DFT results

1. sodium azide [R-3m, rhombohedral]: r2SCAN electron eff. mass (ab plane) 1.8 mₑ, electron effective mass along the c axis 1.2 mₑ
2. CaPaBr6 [C2/m, monoclinic]: r2SCAN+rVV10 [101]-direction electron mass 2.3 mₑ, [10−1]-direction electron mass 46 mₑ
3. BaHoAgSe3 [Cmcm, orthorhombic]: r2SCAN+rVV10 me* along a 0.37 mₑ, electron effective mass me* along the b direction 0.97 mₑ, electron effective mass along the c axis 1.0 mₑ
4. Tl2U3TiO12 [R-3m, rhombohedral]: r2SCAN electron eff. mass (ab plane) 9.8 mₑ, electron effective mass along the c axis 15 mₑ
5. Li2CoCl4 [P2/m, monoclinic]: r2SCAN+U electron effective mass me* along the b direction 13 mₑ
6. PdC4N2H6Br2 [P21/c, monoclinic]: r2SCAN+rVV10 effective mass mn* for electrons 8° away from [101] 20 mₑ, electron effective mass me* along the b direction 50 mₑ
7. TlZnP3O9 [Pbcm, orthorhombic]: r2SCAN me* along a 0.53 mₑ, electron effective mass me* along the b direction 1.3 mₑ, electron effective mass along the c axis 3.3 mₑ
8. C24H21F2NO3 [P1]: r2SCAN+rVV10 effective electron mass at 17° to the a direction 4.1 mₑ, electron effective mass in a direction tilted 18 degrees from the c axis 7.6 mₑ, electron effective mass m* parallel to the reciprocal axis b* 25 mₑ
9. SbO2F [C2/c, monoclinic]: r2SCAN electron effective mass in a direction tilted 9 degrees from the c axis 0.42 mₑ, conduction-band effective mass 9° off the bc-plane normal 0.61 mₑ, electron effective mass me* along the b direction 0.62 mₑ
10. Na3FeS3 [P21/c, monoclinic]: r2SCAN electron effective mass me* along the b direction 9.2 mₑ, electron effective mass along a direction 2° from the reciprocal axis c* 49 mₑ
11. RbCoO2 [I-42d, tetragonal]: r2SCAN+U electron eff. mass (ab plane) 2.5 mₑ, electron effective mass along the c axis 2.4 mₑ
12. Sr3O2(PO4) [Cmc21, orthorhombic]: r2SCAN electron effective mass along the c axis 1.3 mₑ
13. Tl2HfTe3O12 [R-3m]: r2SCAN electron eff. mass (ab plane) 0.55 mₑ, electron effective mass along the c axis 0.48 mₑ
14. NaAgNpS3 [P21/m, monoclinic]: r2SCAN electron effective mass me* along the b direction 4.3 mₑ, [101]-direction electron mass 19 mₑ
15. K5USe5 [C2/m, monoclinic]: r2SCAN+rVV10 electron effective mass me* along the b direction 1.4 mₑ
16. Er2Te4O11 [C2/c, monoclinic]: r2SCAN electron effective mass in a direction tilted 6 degrees from the c axis 1.8 mₑ, electron effective mass me* along the b direction 2.2 mₑ, conduction-band effective mass 6° off the bc-plane normal 4.1 mₑ
17. CsIn4Cl5 [C2/m, monoclinic]: r2SCAN+rVV10 electron effective mass me* along the b direction 0.49 mₑ, effective electron mass at 2° to the a direction 0.81 mₑ, electron effective mass along a direction 2° from the reciprocal axis c* 1.6 mₑ
18. Mg5P8 [C2/m, monoclinic]: r2SCAN electron effective mass me* along the b direction 0.24 mₑ, effective mass mn* for electrons 12° away from [10−1] 0.30 mₑ, effective mass mn* for electrons 6° away from [101] 0.43 mₑ
19. Li4CoAlO6 [C2]: r2SCAN+U electron effective mass me* along the b direction 4.9 mₑ, me* (⊥ bc) 11 mₑ, electron effective mass along the c axis 22 mₑ
20. NaBa4Al2B8O18Cl3 [P42nm, tetragonal]: r2SCAN electron eff. mass (ab plane) 0.59 mₑ, electron effective mass along the c axis 0.64 mₑ
21. marcasite-type sodium superoxide: r2SCAN electron effective mass along the c axis 8.5 mₑ, me* along a 35 mₑ, electron effective mass me* along the b direction 40 mₑ
22. KCa2BiCl8 [P2/m, monoclinic]: r2SCAN+rVV10 [10−1]-direction electron mass 0.38 mₑ, effective mass mn* for electrons 2° away from [101] 6.4 mₑ
23. K2Pd(SeO4)2 [P-1, triclinic]: r2SCAN effective electron mass at 2° to the a direction 2.3 mₑ, effective mass mn* for electrons 14° away from [01−1] 27 mₑ
24. CuFeAlO4 [C2221, orthorhombic]: r2SCAN+U me* along a 7.2 mₑ, electron effective mass along the c axis 16 mₑ
25. TlBiCdCl6 [P-31c]: r2SCAN+rVV10 electron eff. mass (ab plane) 1.1 mₑ, electron effective mass along the c axis 1.1 mₑ
26. AuAlS2 [Cc, monoclinic]: r2SCAN electron effective mass in a direction tilted 2 degrees from the c axis 0.25 mₑ, conduction-band effective mass 2° off the bc-plane normal 0.40 mₑ, electron effective mass me* along the b direction 0.82 mₑ
27. MgW2O6 [Pmn21, orthorhombic]: r2SCAN+U electron effective mass me* along the b direction 1.4 mₑ, electron effective mass along the c axis 1.5 mₑ, me* along a 2.8 mₑ
28. manganese telluride [Pnma, orthorhombic]: r2SCAN+rVV10 me* along a 2.4 mₑ, electron effective mass me* along the b direction 2.4 mₑ, electron effective mass along the c axis 3.0 mₑ
29. CsKSeS [P3m1]: r2SCAN+rVV10 electron eff. mass (ab plane) 0.99 mₑ, electron effective mass along the c axis 0.21 mₑ
30. lead metavanadate [C2/m, monoclinic]: r2SCAN+rVV10 electron effective mass me* along the b direction 4.0 mₑ, conduction-band effective mass 2° off the bc-plane normal 20 mₑ, electron effective mass in a direction tilted 2 degrees from the c axis 30 mₑ
31. CaMg2As2 [P-3m1, trigonal]: r2SCAN electron eff. mass (ab plane) 0.29 mₑ, electron effective mass along the c axis 2.4 mₑ
32. C24H20Br2O6 [P-1, triclinic]: r2SCAN+rVV10 electron effective mass at 3° from the b axis 2.0 mₑ, conduction-band effective mass 3° off the bc-plane normal 8.1 mₑ, electron effective mass along a direction 5° from the reciprocal axis c* 23 mₑ